Relaxed structures from a DFT study of these cases:
- Si on Ga's site with added H near the interface of Si3N4 on the polar faces of GaN
- Si on Ga's site near the interface of Si3N4 on the polar faces of GaN

They can include metastable forms and reference structures, such as a clean host or a free molecule. Learned potentials proposed many of the starting structures, and made any amorphous part.

A periodic cell (Ga74H22N146Si51), relaxed in r2SCAN:
293
Lattice="11.4786 0 0 -0.4415 11.4701 0 -0.2932 -0.2245 23.9293" pbc="T T T"
H 7.237 10.296 0.007
N 10.162 1.221 0.435
N 0.034 6.617 0.534
N 9.182 4.391 0.676
N 1.692 0.421 0.824
N 6.994 1.955 0.782
N 3.842 2.703 0.834
N 0.765 3.555 0.83
N 6.133 4.969 0.757
N 3.064 5.763 0.847
N 2.174 8.845 0.814
N 10.542 9.623 0.765
N 4.307 11.08 0.774
N 8.304 7.343 0.915
N 5.265 8.065 0.88
N 7.418 10.393 0.995
Ga 8.737 2.488 1.246
Ga 0.408 1.666 1.347
Ga 1.791 7.017 1.347
Ga 10.135 7.828 1.334
Ga 9.233 10.959 1.301
Ga 6.533 0.264 1.441
Ga 3.377 0.89 1.447
Ga 5.696 3.159 1.403
Ga 10.95 4.861 1.408
Ga 4.755 6.25 1.411
Ga 0.847 10.17 1.367
Ga 2.588 4.077 1.458
Ga 7.846 5.548 1.451
Ga 6.998 8.604 1.541
Ga 3.921 9.327 1.483
N 0.362 1.73 3.319
N 8.797 2.494 3.258
N 10.969 4.816 3.324
N 1.702 7.077 3.329
N 10.108 7.83 3.294
N 0.823 10.11 3.339
N 9.222 10.926 3.276
N 6.538 0.186 3.39
N 3.483 0.936 3.393
N 5.66 3.249 3.361
N 2.577 3.994 3.399
N 7.875 5.533 3.367
N 4.82 6.307 3.381
N 7.002 8.603 3.443
N 3.917 9.353 3.401
Ga 10.536 9.636 3.948
Ga 1.689 0.439 3.968
Ga 10.096 1.225 3.972
Ga 7.016 1.983 3.957
Ga 3.907 2.723 4.019
Ga 0.808 3.497 3.984
Ga 9.213 4.255 3.973
Ga 6.105 5.017 4.018
Ga 3.029 5.799 3.98
Ga -0.04 6.584 3.988
Ga 8.344 7.321 3.992
Ga 2.13 8.848 4.005
Ga 7.459 10.414 3.993
Ga 5.235 8.075 4.057
Ga 4.352 11.145 4.051
N 1.699 0.449 5.933
N 10.098 1.213 5.928
N 7.012 1.972 5.926
N 0.817 3.501 5.937
N 9.218 4.262 5.924
N 3.028 5.802 5.947
N -0.046 6.556 5.927
N 8.326 7.323 5.926
N 10.533 9.629 5.901
N 7.458 10.398 5.941
N 3.91 2.734 5.967
N 6.118 5.019 5.961
N 5.236 8.09 5.994
N 2.142 8.859 5.951
N 4.355 11.146 5.993
Ga 10.1 7.839 6.517
Ga 6.574 0.191 6.606
Ga 3.457 0.953 6.609
Ga 0.386 1.718 6.598
Ga 8.77 2.475 6.577
Ga 5.681 3.228 6.592
Ga 2.585 4.014 6.585
Ga 10.984 4.774 6.575
Ga 7.888 5.538 6.561
Ga 4.792 6.294 6.598
Ga 1.714 7.081 6.592
Ga 7.016 8.618 6.584
Ga 3.898 9.363 6.615
Ga 0.819 10.141 6.581
Ga 9.221 10.9 6.581
N 10.095 7.821 8.431
N 8.768 2.475 8.525
N 5.677 3.225 8.547
N 2.591 4.019 8.543
N 10.992 4.775 8.535
N 7.884 5.546 8.508
N 4.796 6.291 8.549
N 7.022 8.622 8.541
N 0.821 10.145 8.533
N 9.238 10.893 8.524
N 6.578 0.174 8.567
N 3.466 0.957 8.559
N 0.401 1.726 8.556
N 1.707 7.095 8.554
N 3.893 9.353 8.558
Ga 9.208 4.266 9.128
Ga -0.073 6.585 9.098
Ga 8.353 7.335 9.097
Ga 5.246 8.091 9.145
Ga 10.542 9.585 9.134
Ga 1.71 0.436 9.248
Ga 10.109 1.202 9.187
Ga 7.009 1.962 9.196
Ga 3.902 2.739 9.205
Ga 0.844 3.502 9.209
Ga 6.129 5.008 9.152
Ga 3.019 5.8 9.181
Ga 2.119 8.894 9.243
Ga 7.502 10.403 9.241
Ga 4.345 11.139 9.178
N 10.511 9.348 11.02
N 10.109 1.239 11.105
N 9.199 4.305 11.062
N 6.145 5.001 11.109
N 2.991 5.833 11.14
N -0.153 6.655 11.082
N 8.465 7.354 11.063
N 5.276 8.07 11.085
N 4.324 11.102 11.115
N 1.728 0.459 11.198
N 7.006 1.958 11.165
N 3.901 2.77 11.168
N 0.848 3.566 11.19
N 2.093 8.92 11.214
N 7.554 10.417 11.207
Ga 10.957 4.826 11.64
Si 10.086 7.817 11.624
Ga 6.552 0.133 11.742
Ga 8.802 2.498 11.719
Ga 7.885 5.587 11.714
Ga 4.805 6.279 11.694
Ga 1.665 7.136 11.692
Ga 7.05 8.638 11.692
Ga 3.909 9.307 11.737
Ga 3.491 0.946 11.825
Ga 0.377 1.723 11.824
Ga 5.678 3.214 11.766
Ga 2.604 4.056 11.892
Ga 9.495 10.927 12.026
Ga 0.606 10.235 12.118
H 3.775 1.129 13.43
H 0.317 1.748 13.366
N 10.032 7.754 13.409
N 6.079 0.006 13.565
N 8.928 2.933 13.58
N 10.819 5.167 13.588
N 8.104 5.772 13.635
N 4.987 6.116 13.6
N 6.998 8.26 13.566
N 1.503 7.018 13.75
N 5.524 3.159 13.838
N 2.886 4.359 13.811
N 4.095 8.691 13.762
H 1.975 6.096 13.902
H -0.016 4.486 14.033
N 8.947 0.064 14.12
H 6.492 3.389 14.091
Si 9.142 4.545 14.091
Si 8.411 7.422 14.098
H 4.317 9.641 14.11
N 1.54 9.68 14.062
Si -0.249 6.795 14.237
Si 5.516 7.61 14.192
Si 4.536 4.66 14.348
H 0.427 2.653 14.451
Si 2.472 8.359 14.547
Si 5.514 1.331 14.562
H 9.263 10.999 14.573
Si 6.907 11.233 14.682
Si 8.773 1.724 14.788
N 0.536 3.379 15.178
N 7.147 1.441 15.322
Si 2.158 3.869 15.286
Si 0.865 10.544 15.285
N 1.488 0.763 15.504
N 10.654 10.6 15.741
N 3.353 2.702 15.821
N 9.211 4.333 15.759
N 8.518 7.915 15.792
N 4.603 0.415 15.911
N 5.726 7.626 15.908
N 6.538 10.167 15.933
N 10.065 1.834 15.975
N -0.392 6.809 15.975
N 4.686 4.811 16.078
Si 10.604 3.443 16.199
N 2.838 7.988 16.203
Si -0.136 0.774 16.294
Si 2.984 1.139 16.278
H 9.05 5.124 16.368
N 1.942 5.251 16.384
Si 7.057 8.601 16.419
Si 9.809 7.61 16.89
Si 4.415 7.899 16.927
N 1.306 10.014 16.947
Si 5.239 10.847 16.929
H 6.382 2.031 17.038
Si 4.516 3.314 16.971
Si 0.491 5.744 17.149
Si 3.441 5.381 17.202
Si -0.341 10.193 17.354
N 11.071 4.216 17.621
Si 2.524 9.136 17.633
N 4.256 9.541 17.559
N 5.668 2.333 17.713
H 6.813 6.028 17.819
N 2.564 1.346 17.924
N -0.137 0.313 18.035
N 10.314 8.902 17.965
N 9.395 6.438 18.06
N 4.087 6.664 18.111
N 7.114 8.751 18.138
N 6.849 0.104 18.171
N 3.47 3.98 18.18
H 2.017 0.607 18.339
N 0.606 6.741 18.573
H 8.744 2.132 18.669
Si 7.928 5.98 18.777
Si 2.654 2.715 18.936
Si 7.375 10.349 18.874
Si 5.911 1.259 19.143
N 9.643 2.198 19.141
Si 10.063 3.876 19.063
N 8.357 4.418 19.325
Si 10.361 0.675 19.437
Si 10.564 6.507 19.357
N 2.115 8.82 19.358
N 8.976 10.66 19.514
Si 6.507 8.11 19.709
Si 10.104 9.282 19.665
Si 4.283 6.256 19.833
N 4.971 -0.08 19.945
Si 1.604 7.245 19.949
N 1.281 3.01 19.964
N 3.799 2.29 20.12
N 10.928 4.978 20.074
N 5.427 4.882 20.161
N 7.5 6.842 20.233
N 2.564 5.837 20.267
N 9.896 7.75 20.318
N 4.901 7.905 20.271
N 6.637 9.738 20.306
N 6.398 2.46 20.356
Si 7.114 4.025 20.428
N 2.14 0.299 20.51
Si 1.121 4.636 20.613
N -0.029 9.869 20.615
Si 1.72 10.044 20.597
Si 3.773 0.728 20.792
Si 4.894 3.349 20.751
Si 4.781 9.722 20.8
N 10.99 0.915 21.146
Si 1.129 1.579 21.058
H -0.383 10.69 21.124
Si 8.69 7.349 21.467
H 0.169 8.216 21.523
N 0.704 7.348 21.56
N 3.141 9.858 21.682
Si 7.261 10.08 21.908
N 8.363 0.27 22.143
N 7.364 4.286 22.165
N 0.772 4.814 22.319
N 8.202 8.728 22.308
N 4.518 3.622 22.408
N 9.543 6.008 22.359
N 5.533 10.135 22.396
H 7.564 0.804 22.508
N 4.081 0.926 22.467
Si 9.802 1.244 22.503
N 1.679 2.288 22.534
N 10.122 3.02 22.513
H 5.497 6.105 22.556
Si -0.166 6.221 22.646
Si 8.968 4.378 22.832
Si 5.787 4.707 22.939
Si 3.431 2.392 23.043
Si 0.382 3.337 23.04
Si 4.056 10.815 22.956
H 1.945 8.62 23.721
H 10.177 9.382 23.674
H 7.955 7.267 23.833
H 5.004 7.89 23.789

A periodic cell (Ga74H22N146Si51), relaxed in r2SCAN:
293
Lattice="11.4786 0 0 -0.4415 11.4701 0 -0.2932 -0.2245 23.9293" pbc="T T T"
H 7.251 10.285 0.009
N 10.163 1.221 0.435
N 0.034 6.618 0.535
N 9.183 4.392 0.676
N 1.694 0.42 0.825
N 6.996 1.952 0.784
N 3.843 2.702 0.834
N 0.766 3.556 0.83
N 6.135 4.967 0.759
N 3.066 5.761 0.85
N 2.176 8.843 0.815
N 10.544 9.622 0.768
N 4.306 11.079 0.775
N 8.306 7.341 0.918
N 5.268 8.064 0.883
N 7.421 10.39 0.998
Ga 8.739 2.486 1.246
Ga 0.411 1.665 1.346
Ga 1.793 7.015 1.347
Ga 10.137 7.827 1.336
Ga 9.237 10.958 1.303
Ga 6.534 0.26 1.439
Ga 3.378 0.889 1.448
Ga 5.697 3.157 1.403
Ga 10.951 4.86 1.408
Ga 4.757 6.248 1.412
Ga 0.85 10.169 1.369
Ga 2.589 4.074 1.46
Ga 7.848 5.546 1.453
Ga 7 8.602 1.546
Ga 3.924 9.325 1.484
N 0.367 1.724 3.32
N 8.803 2.487 3.258
N 10.973 4.81 3.324
N 1.706 7.073 3.33
N 10.112 7.826 3.296
N 0.828 10.105 3.341
N 9.227 10.92 3.28
N 6.543 0.179 3.39
N 3.487 0.931 3.395
N 5.663 3.242 3.362
N 2.58 3.987 3.401
N 7.88 5.527 3.37
N 4.824 6.302 3.383
N 7.006 8.597 3.448
N 3.922 9.347 3.403
Ga 1.694 0.433 3.972
Ga 10.102 1.219 3.975
Ga 7.021 1.976 3.955
Ga 3.911 2.716 4.022
Ga 0.812 3.491 3.986
Ga 9.218 4.248 3.973
Ga 6.109 5.01 4.017
Ga 3.032 5.792 3.979
Ga -0.036 6.578 3.988
Ga 8.35 7.315 3.995
Ga 2.134 8.842 4.007
Ga 10.542 9.63 3.952
Ga 7.464 10.409 3.996
Ga 5.239 8.069 4.059
Ga 4.356 11.14 4.052
N 1.707 0.439 5.937
N 10.108 1.202 5.932
N 7.019 1.961 5.925
N 0.823 3.49 5.94
N 9.226 4.251 5.924
N 3.033 5.79 5.945
N -0.04 6.546 5.927
N 8.335 7.314 5.931
N 10.543 9.62 5.905
N 7.466 10.389 5.946
N 3.916 2.722 5.971
N 6.124 5.008 5.96
N 5.242 8.08 5.997
N 2.149 8.85 5.953
N 4.361 11.137 5.996
Ga 10.112 7.83 6.519
Ga 6.58 0.182 6.607
Ga 3.463 0.942 6.617
Ga 0.395 1.707 6.606
Ga 8.778 2.464 6.578
Ga 5.688 3.215 6.591
Ga 2.591 4.004 6.588
Ga 10.992 4.763 6.578
Ga 7.896 5.525 6.555
Ga 4.796 6.281 6.593
Ga 1.72 7.07 6.591
Ga 7.023 8.609 6.584
Ga 3.903 9.354 6.617
Ga 0.829 10.132 6.588
Ga 9.231 10.89 6.587
N 10.111 7.812 8.434
N 8.777 2.459 8.524
N 5.686 3.208 8.545
N 2.599 4.005 8.544
N 11.002 4.762 8.536
N 7.894 5.528 8.503
N 4.799 6.272 8.543
N 1.715 7.079 8.547
N 7.03 8.608 8.547
N 0.838 10.132 8.542
N 9.252 10.877 8.533
N 6.585 0.162 8.569
N 3.475 0.94 8.572
N 0.415 1.708 8.567
N 3.901 9.341 8.562
Ga 9.22 4.248 9.127
Ga 6.136 4.992 9.14
Ga -0.058 6.572 9.113
Ga 8.372 7.314 9.074
Ga 5.245 8.069 9.127
Ga 10.562 9.573 9.148
Ga 10.12 1.19 9.198
Ga 7.02 1.949 9.199
Ga 3.91 2.728 9.206
Ga 0.853 3.489 9.218
Ga 3.018 5.788 9.187
Ga 7.512 10.399 9.239
Ga 4.357 11.124 9.189
Ga 1.72 0.418 9.264
Ga 2.127 8.866 9.25
N 8.482 7.34 11.05
N 10.573 9.332 11.036
N 10.123 1.228 11.11
N 9.206 4.287 11.06
N 6.156 4.984 11.095
N 2.996 5.817 11.137
N -0.146 6.635 11.082
N 5.281 8.037 11.075
N 4.341 11.085 11.136
N 1.744 0.428 11.237
N 7.019 1.939 11.167
N 3.91 2.754 11.168
N 0.856 3.547 11.197
N 2.12 8.876 11.211
N 7.553 10.391 11.211
Ga 10.965 4.814 11.646
Si 10.112 7.805 11.63
Ga 7.062 8.598 11.559
Ga 8.814 2.479 11.731
Ga 7.895 5.565 11.69
Ga 4.801 6.244 11.675
Ga 3.92 9.282 11.738
Ga 6.574 0.12 11.766
Ga 3.517 0.942 11.815
Ga 0.383 1.711 11.839
Ga 5.691 3.2 11.763
Ga 1.67 7.094 11.796
Ga 2.607 4.053 11.908
Ga 0.721 10.158 12.105
Ga 9.566 10.906 12.075
H 0.315 1.733 13.38
N 10.017 7.751 13.408
H 3.894 1.178 13.47
N 6.976 8.246 13.545
N 6.101 0.008 13.591
N 8.899 2.957 13.584
N 10.787 5.178 13.577
N 8.066 5.788 13.626
N 5.021 6.074 13.579
N 1.42 7.114 13.725
N 5.543 3.16 13.815
N 2.931 4.272 13.79
N 4.064 8.659 13.755
H 6.994 9.208 13.88
H -0.04 4.505 14.02
N 1.6 9.796 14.031
H 6.512 3.362 14.085
Si 9.132 4.569 14.083
Si 8.463 7.386 14.112
H 4.268 9.598 14.136
N 8.914 0.123 14.203
Si -0.188 6.807 14.213
Si 5.413 7.553 14.221
Si 4.541 4.619 14.336
H 0.419 2.678 14.448
Si 5.422 1.337 14.525
Si 2.377 8.331 14.507
H 9.249 11.06 14.62
Si 7.328 -0.125 14.768
Si 8.744 1.785 14.827
N 0.532 3.41 15.165
Si 2.16 3.897 15.26
Si 0.865 10.597 15.267
N 7.093 1.512 15.358
N 1.467 0.811 15.515
N 10.648 10.632 15.724
N 3.355 2.711 15.831
N 9.2 4.36 15.752
N 8.497 7.929 15.782
N 4.571 0.404 15.914
N 5.703 7.639 15.906
N 6.519 10.163 15.921
N 10.053 1.877 15.995
N -0.401 6.817 15.965
N 4.693 4.81 16.07
Si 10.607 3.481 16.191
N 2.805 8.016 16.187
Si -0.152 0.806 16.299
Si 2.967 1.157 16.294
H 9.032 5.141 16.371
N 1.945 5.257 16.384
Si 7.039 8.602 16.445
Si 9.811 7.618 16.878
Si 4.373 7.907 16.922
N 1.293 10.043 16.926
Si 5.204 10.844 16.931
H 6.361 2.021 17.024
Si 4.518 3.317 16.975
Si 0.494 5.766 17.134
Si 3.44 5.379 17.192
Si -0.355 10.211 17.334
N 11.067 4.241 17.618
Si 2.497 9.149 17.616
N 4.238 9.54 17.566
N 5.659 2.327 17.716
H 6.8 6.039 17.823
N 2.551 1.357 17.937
N 10.301 8.919 17.948
N -0.152 0.323 18.032
N 9.38 6.455 18.052
N 4.076 6.668 18.1
N 7.104 8.751 18.147
N 6.834 0.096 18.162
N 3.476 3.989 18.185
H 1.987 0.627 18.346
H 8.751 2.146 18.647
N 0.596 6.758 18.567
Si 7.92 5.99 18.776
Si 2.65 2.73 18.941
Si 7.364 10.354 18.878
Si 5.907 1.262 19.139
N 9.637 2.211 19.143
Si 10.06 3.889 19.057
N 8.351 4.428 19.32
Si 10.555 6.517 19.346
N 2.099 8.835 19.348
Si 10.352 0.686 19.436
N 8.966 10.669 19.51
Si 6.496 8.112 19.72
Si 10.098 9.293 19.653
Si 4.271 6.259 19.825
N 4.965 -0.071 19.945
Si 1.593 7.258 19.942
N 1.272 3.022 19.964
N 3.787 2.301 20.131
N 10.919 4.992 20.071
N 5.42 4.889 20.161
N 7.493 6.847 20.237
N 2.552 5.848 20.262
N 9.888 7.76 20.308
N 4.888 7.909 20.268
N 6.628 9.742 20.308
N 6.393 2.466 20.353
Si 7.11 4.031 20.424
N 2.133 0.307 20.512
Si 1.112 4.649 20.61
N -0.039 9.879 20.607
Si 1.71 10.053 20.591
Si 3.766 0.736 20.792
Si 4.891 3.355 20.752
Si 4.77 9.728 20.799
N 10.983 0.923 21.144
Si 1.123 1.589 21.057
H -0.394 10.698 21.119
Si 8.688 7.358 21.465
H 0.158 8.225 21.52
N 0.696 7.358 21.558
N 3.132 9.864 21.678
Si 7.253 10.087 21.909
N 8.357 0.276 22.145
N 7.363 4.29 22.163
N 0.767 4.821 22.317
N 8.197 8.736 22.307
N 4.52 3.625 22.412
N 9.54 6.018 22.359
N 5.525 10.137 22.396
H 7.558 0.811 22.51
N 4.077 0.928 22.468
Si 9.799 1.249 22.502
N 1.676 2.294 22.534
N 10.121 3.025 22.514
H 5.499 6.108 22.561
Si -0.17 6.228 22.645
Si 8.967 4.384 22.831
Si 5.789 4.709 22.94
Si 3.429 2.395 23.043
Si 0.381 3.343 23.039
Si 4.049 10.817 22.956
H 1.947 8.619 23.722
H 10.181 9.382 23.676
H 7.957 7.263 23.836
H 5.009 7.889 23.792

A periodic cell (Ga74H21N146Si51, net moment 1 μB), relaxed in HSE06:
292
Lattice="11.4786 0 0 -0.4415 11.4701 0 -0.2932 -0.2245 23.9293" pbc="T T T"
H 7.261 10.281 0.01
N 10.164 1.223 0.435
N 0.031 6.62 0.528
N 9.185 4.396 0.673
N 6.999 1.954 0.808
N 3.843 2.704 0.829
N 0.766 3.558 0.825
N 6.136 4.97 0.755
N 2.173 8.845 0.825
N 10.544 9.624 0.78
N 4.309 11.076 0.764
N 1.692 0.421 0.85
N 3.063 5.763 0.876
N 8.31 7.345 0.92
N 5.27 8.065 0.892
N 7.424 10.389 0.998
Ga 8.744 2.489 1.245
Ga 0.409 1.671 1.349
Ga 10.139 7.828 1.341
Ga 9.236 10.961 1.309
Ga 6.536 0.256 1.437
Ga 3.383 0.89 1.443
Ga 5.696 3.161 1.402
Ga 10.953 4.863 1.403
Ga 7.849 5.549 1.45
Ga 4.759 6.248 1.414
Ga 1.786 7.016 1.352
Ga 0.848 10.17 1.382
Ga 2.587 4.071 1.46
Ga 3.924 9.326 1.484
Ga 7.004 8.603 1.552
N 0.362 1.727 3.327
N 8.805 2.49 3.264
N 10.972 4.814 3.325
N 1.701 7.073 3.34
N 10.113 7.828 3.304
N 9.227 10.922 3.288
N 6.542 0.178 3.392
N 3.487 0.932 3.394
N 5.661 3.246 3.364
N 2.577 3.985 3.403
N 7.881 5.53 3.37
N 4.825 6.301 3.385
N 3.92 9.348 3.405
N 0.825 10.105 3.355
N 7.01 8.597 3.455
Ga 7.02 1.979 3.948
Ga 1.692 0.436 3.971
Ga 10.099 1.22 3.982
Ga 3.91 2.717 4.022
Ga 0.808 3.493 3.99
Ga 9.218 4.252 3.976
Ga 6.111 5.012 4.018
Ga 3.031 5.79 3.974
Ga -0.041 6.58 3.999
Ga 8.354 7.315 4.003
Ga 2.133 8.842 4.011
Ga 10.539 9.631 3.961
Ga 7.464 10.41 4.001
Ga 4.354 11.141 4.049
Ga 5.239 8.068 4.055
N 1.701 0.438 5.944
N 10.103 1.201 5.945
N 7.017 1.966 5.922
N 0.817 3.491 5.947
N 9.224 4.255 5.932
N 3.032 5.786 5.943
N -0.049 6.551 5.943
N 8.345 7.318 5.942
N 10.54 9.623 5.918
N 3.913 2.721 5.973
N 6.127 5.011 5.963
N 5.243 8.077 5.992
N 2.147 8.848 5.96
N 7.466 10.391 5.954
N 4.356 11.139 5.993
Ga 6.574 0.188 6.596
Ga 3.458 0.942 6.615
Ga 0.391 1.708 6.61
Ga 8.772 2.468 6.578
Ga 5.685 3.22 6.589
Ga 2.587 4.002 6.589
Ga 10.989 4.766 6.587
Ga 7.895 5.532 6.566
Ga 4.794 6.28 6.593
Ga 1.719 7.063 6.589
Ga 10.113 7.842 6.552
Ga 7.021 8.605 6.579
Ga 3.908 9.352 6.607
Ga 0.826 10.13 6.594
Ga 9.23 10.887 6.601
N 8.77 2.467 8.528
N 5.68 3.215 8.543
N 2.589 3.997 8.547
N 11 4.768 8.549
N 7.895 5.545 8.515
N 4.798 6.27 8.542
N 1.715 7.063 8.543
N 10.118 7.843 8.483
N 7.027 8.602 8.534
N 3.912 9.335 8.548
N 6.57 0.171 8.557
N 3.461 0.939 8.572
N 0.403 1.703 8.579
N 0.839 10.119 8.557
N 9.245 10.87 8.559
Ga 9.213 4.26 9.133
Ga -0.059 6.577 9.126
Ga 8.368 7.333 9.107
Ga 5.255 8.063 9.134
Ga 10.103 1.194 9.192
Ga 7.008 1.955 9.193
Ga 3.906 2.725 9.208
Ga 0.846 3.486 9.229
Ga 6.136 4.997 9.152
Ga 3.022 5.776 9.188
Ga 2.151 8.842 9.213
Ga 10.573 9.595 9.209
Ga 7.474 10.387 9.207
Ga 4.343 11.121 9.18
Ga 1.713 0.41 9.263
N 10.082 1.21 11.117
N 9.202 4.3 11.061
N 6.16 4.984 11.104
N 2.999 5.79 11.135
N -0.149 6.662 11.095
N 8.503 7.388 11.067
N 5.296 8.025 11.07
N 4.307 11.075 11.118
N 1.705 0.375 11.241
N 7.002 1.949 11.159
N 3.898 2.736 11.163
N 0.837 3.521 11.217
N 2.179 8.811 11.17
N 10.617 9.423 11.177
N 7.474 10.395 11.168
Ga 6.512 0.143 11.746
Ga 8.79 2.505 11.727
Ga 10.957 4.823 11.655
Ga 7.898 5.593 11.715
Ga 4.805 6.242 11.698
Si 10.116 7.832 11.688
Ga 7.045 8.605 11.695
Ga 3.962 9.263 11.736
Ga 3.485 0.928 11.849
Ga 0.352 1.678 11.839
Ga 5.672 3.202 11.769
Ga 1.682 7.05 11.8
Ga 2.607 4.031 11.914
Ga 0.906 10.051 12
Ga 9.261 10.915 11.953
H 3.697 1.107 13.438
H 0.267 1.587 13.387
N 10.002 7.746 13.436
N 6.083 0.057 13.576
N 8.917 2.941 13.579
N 10.8 5.17 13.582
N 8.09 5.766 13.627
N 5.002 6.09 13.593
N 6.976 8.249 13.564
N 1.406 7.12 13.716
N 4.061 8.672 13.732
N 5.542 3.145 13.848
N 2.93 4.274 13.791
H -0.023 4.504 14.021
N 1.549 9.793 13.959
N 8.936 0.092 14.127
H 6.511 3.379 14.085
Si 9.147 4.557 14.085
Si 8.394 7.412 14.1
H 4.269 9.606 14.115
Si -0.205 6.805 14.219
Si 5.49 7.594 14.181
Si 4.533 4.641 14.348
H 0.439 2.651 14.466
Si 2.384 8.333 14.473
Si 5.542 1.368 14.6
H 9.26 11.025 14.56
Si 6.903 11.257 14.697
Si 8.777 1.748 14.802
N 0.544 3.394 15.162
Si 0.877 10.596 15.243
Si 2.166 3.903 15.264
N 7.159 1.455 15.357
N 1.496 0.803 15.509
N 10.663 10.64 15.689
N 3.357 2.729 15.837
N 9.207 4.336 15.75
N 8.493 7.905 15.792
N 4.609 0.448 15.915
N 5.701 7.639 15.892
N 6.53 10.176 15.931
N 10.078 1.857 15.969
N -0.406 6.803 15.966
N 4.682 4.822 16.08
Si 10.614 3.466 16.184
N 2.807 8.033 16.156
Si -0.124 0.8 16.287
Si 2.991 1.171 16.286
H 9.047 5.123 16.362
N 1.936 5.258 16.384
Si 7.037 8.602 16.408
Si 9.8 7.601 16.871
Si 4.379 7.92 16.89
N 1.291 10.024 16.884
Si 5.232 10.86 16.927
H 6.374 2.038 17.047
Si 4.513 3.332 16.981
Si 0.482 5.762 17.131
Si 3.428 5.391 17.192
Si -0.355 10.197 17.301
N 4.235 9.557 17.533
N 11.067 4.235 17.611
Si 2.505 9.151 17.589
N 5.66 2.344 17.719
H 6.802 6.044 17.824
N 2.557 1.364 17.927
N 10.302 8.912 17.928
N -0.141 0.308 18.011
N 9.389 6.441 18.055
N 4.056 6.691 18.088
N 7.097 8.761 18.128
N 6.831 0.113 18.168
N 3.476 4.003 18.194
H 1.995 0.633 18.333
N 0.594 6.756 18.56
H 8.754 2.146 18.66
Si 7.925 5.991 18.775
Si 2.658 2.731 18.939
Si 7.363 10.358 18.86
Si 10.064 3.893 19.049
Si 5.897 1.274 19.143
N 9.656 2.211 19.123
N 8.355 4.43 19.325
Si 10.558 6.519 19.347
N 2.099 8.841 19.323
Si 10.363 0.682 19.419
N 8.97 10.672 19.489
Si 10.1 9.296 19.627
Si 6.499 8.119 19.695
Si 4.269 6.273 19.808
N 4.971 -0.068 19.942
Si 1.592 7.263 19.922
N 1.285 3.03 19.965
N 3.801 2.295 20.122
N 10.926 4.992 20.066
N 5.419 4.9 20.166
N 7.493 6.853 20.228
N 4.893 7.92 20.25
N 2.553 5.859 20.254
N 9.886 7.77 20.299
N 6.634 9.746 20.296
N 6.392 2.48 20.352
Si 7.106 4.047 20.423
N 2.134 0.314 20.5
Si 1.118 4.659 20.604
N -0.033 9.884 20.578
Si 1.714 10.058 20.565
Si 4.892 3.36 20.749
Si 3.767 0.729 20.791
Si 4.779 9.735 20.783
Si 1.128 1.597 21.048
N 10.989 0.927 21.135
H -0.389 10.696 21.095
N 0.686 7.357 21.535
Si 8.685 7.364 21.452
H 0.142 8.217 21.486
N 3.138 9.879 21.654
Si 7.258 10.084 21.896
N 8.368 0.269 22.144
N 7.363 4.297 22.162
N 0.768 4.824 22.312
N 8.193 8.733 22.305
N 4.519 3.624 22.408
N 9.539 6.021 22.351
N 5.529 10.139 22.382
H 7.567 0.81 22.483
N 4.073 0.928 22.466
Si 9.806 1.248 22.498
N 1.677 2.296 22.531
N 10.122 3.024 22.516
H 5.488 6.107 22.56
Si -0.175 6.228 22.63
Si 8.968 4.388 22.827
Si 5.787 4.71 22.934
Si 4.053 10.817 22.942
Si 3.429 2.396 23.037
Si 0.38 3.346 23.033
H 1.937 8.624 23.735
H 10.182 9.384 23.691
H 7.966 7.273 23.84
H 5.017 7.89 23.804
